Computed values

- densified amorphous SiO2, one CH4 molecule, at one cell's lowest site, centred 2.97 Å from the nearest atom of the undisturbed glass, closest contact H to O 2.52 Å, at rest: r2SCAN+rVV10 (remark: the glass is a bond-switching model) net AIM charge on the molecule 0.01 e, maximum bond length in the molecule 1.090 angstrom, max. atomic displ. (host atoms) 0.10 angstrom, ΔE_strain of the amorphous host 0.02 eV
- cubic indium monoarsenide (space group F4̄3m, no. 216), magnesium incorporated on the indium sublattice (MgIn), charge -1, no free-carrier scattering, 1e20 defects/cm³: r2SCAN + T-matrix and Boltzmann transport (remark: this method missed its lab check on dopants that give free carriers; the defect's scattering is probably a little low; the change in the bonds probably reaches beyond the atoms calculated; the host's gap nearly or wholly closes in this functional) phonon thermal conductivity at 200 K 25.7 W/m·K, phonon thermal conductivity at 400 K 13.2 W/m·K, phonon thermal conductivity at 600 K 8.48 W/m·K
- a-InGaZnO (In:Ga:Zn = 1:4:1), Ga atom (bonded to 4 O; 3.33 Å from the defect) at an O vacancy holding one H (charge -1; as H on metal; the missing O was bonded to 1 In and 2 Ga; nearest metals Ga at 1.7 Å, In at 1.8 Å, Ga at 2.3 Å, Ga at 3.2 Å and Ga at 3.3 Å): DFT (r2SCAN) (remark: such values missed their lab check; a learned potential made the glass; metals trap two of the electrons, and in HSE06 such forms are almost never as stable as charge +1) NQCC C_Q for Ga-71 18.2 MHz, asymmetry parameter η of the electric field gradient tensor 0.56
- gaseous PF2Cl, name: chlorodifluorophosphine: r2SCAN-D4//ωB97X-D3(BJ) (remark: this method's mean absolute error is over its lab check's limit) vertical IE 11.06 eV
- the gas-phase dissociation TeCl3 → TeCl2 + Cl: r2SCAN-D4//ωB97X-D3(BJ) (remark: not checked against measurements) 0 K bond dissociation energy 1.92 eV
- Ti_Rh in Rh(100) (site depth 3.7 Å): RPBE on rescaled rev-vdW-DF2 geometries (remark: the same calculation in rev-vdW-DF2 missed its lab check on pure metals) E_sub (Ti replacing Rh, solid Ti and Rh as references) -2.17 eV
- atomic O adsorbed on Ru(0001) precovered with 0.6 cymene per nm², 1.59 nm² cell, cymene: p-cymene: RPBE//rev-vdW-DF2 (remark: the same calculation in rev-vdW-DF2 missed its lab check on clean surfaces) formation energy (reference species: H₂O(g), H₂(g)) -0.24 eV
- IrAl (space group Pm3̄m, no. 221), isolated [110] wire in vacuum, 0.98 nm in diameter,, 24 atoms per repeat, as Al12Ir12, 300 K, current along the wire: DFT (r2SCAN) (remark: not checked against measurements) ballistic conductance G_b 7.33 G₀, ballistic conductance per unit cross-sectional area 0.746 ×10¹⁵ S/m², per-area ballistic conductance ratio (G/A)/(G/A)_bulk 2.44, CRTA conductivity divided by the bulk value at identical τ 1.67
- F on O's site in amorphous In-Ga oxide (In:Ga = 3:1), at an O site originally bonded to Ga at 1.81 Å, Ga at 1.99 Å, In at 2.10 Å, Fermi level at the conduction band minimum, against ½F2 and ½O2: HISS (remark: a learned potential made the glass; not checked against measurements; one site in one model) energy of formation for charge state +1 -0.66 eV
- ZrAl (space group Cmcm, no. 63), native zirconium interstitial (Zrᵢ), having pushed one Al off its site: RPBE + defect scattering theory (remark: not checked against measurements; less reliable, as a host atom has left its site; may depend on the cell's size; another form may be the real one) average residual resistivity per at.% over crystal directions, dilute limit 60.2 μΩ cm per at.%
- CH(ads) on δ-Ni₂Si(100), Ni termination, axes chosen so that b < a < c, 1.05 nm² cell: rev-vdW-DF2 electron work function at a surface coverage of 1.0 nm⁻² 4.85 eV, average net Bader charge on each adsorbate at 1.0 nm^-2 -1.05 e, electron work function at a surface coverage of 3.8 nm⁻² 4.51 eV, average net Bader charge on each adsorbate at 3.8 nm^-2 -1.05 e, electron work function at a surface coverage of 5.7 nm⁻² 4.39 eV, average net Bader charge on each adsorbate at 5.7 nm^-2 -1.11 e
- gaseous Mg(allyl)2: PBE0-D3(BJ) electric dipole moment 0.53 D, HOMO level -5.74 eV, computed H-L gap 4.89 eV, zero-point vibrational energy 360.0 kJ/mol, standard molar entropy at 298 K 389 J/(mol K), harmonic ν̃ of the most intense IR band 1563 cm-1